When solid Fe(C19H33)(C5H5) (C19H33 has SMILES CCCCCCCCCCCCCCc1ccc[cH-]1) (molecular solid, C2/c, 4 f.u. per primitive cell) is calculated with rev-vdW-DF2, the average Fe-C bond distance is 2.036 Å, the minimum intermolecular C–H distance is 2.55 Å, the smallest intermolecular H–H separation is 2.26 Å, the smallest intermolecular C–C separation is 3.45 Å and the minimum intermolecular Fe–C distance is 4.21 Å.